Computed values

1. copper telluride (CuTe) (R3m, No. 160): GGA-PBEsol (remark: without LO-TO splitting) top optical phonon 200 cm⁻¹
2. rhombohedral Al₄TeSeS₂ (R3m, rhombohedral), pressure: 4 GPa: rev-vdW-DF2 (remark: without LO-TO splitting) top optical phonon 483 cm⁻¹
3. Mg$_2$AsI (R3m, No. 160): MACE-MPA-0 (machine-learned potential) (remark: without LO-TO splitting) top optical phonon 274 cm⁻¹
4. nickel platinum nitride (Ni$_3$PtN) (Pm$\bar{3}$m, No. 221): optB88-vdW (remark: without LO-TO splitting) top optical phonon 433 cm⁻¹
5. TiTaGaAl (Pmmm): HISS (remark: without LO-TO splitting) top optical phonon 343 cm⁻¹
6. Sn$_2$Mn$_2$S$_3$Te (Pm, No. 6): MACE-MPA-0 (machine-learned potential) (remark: without LO-TO splitting) top optical phonon 296 cm⁻¹
7. Ga$_2$AlP$_2$Sb (I$\bar{4}$m2, No. 119), at 1.5 GPa: GGA-PBEsol (remark: without LO-TO splitting) top optical phonon 422 cm⁻¹
8. intermetallic AuNi$_2$Sn (P4/mmm, No. 123): N12 (remark: without LO-TO splitting) top optical phonon 209 cm⁻¹